At the r2SCAN ΔSCF on r2SCAN+rVV10 geometries level, a surface Hf atom (bonded to 6 O, and to F of the adsorbate; 2.4 Å below the adsorbate-free surface's top heavy atom) beside reacted HF (split into F (on Hf) and H (on O)) on (-111)-oriented monoclinic HfO2 with a hydroxylated surface holding 2.3 terminal OH, 2.3 bridged OH and 2.3 H2O per square nanometre (adsorption density 0.76 nm⁻²) (remark: its lab check passed, but had no case like this; its calibration, in a metal, may not carry over; other products may be lower; less sure for a transition metal in a compound) shows a core-level Hf 4f7/2 binding energy (from the vacuum level of the adsorbate-free surface, calibrated to one measured line) of 21.07 eV.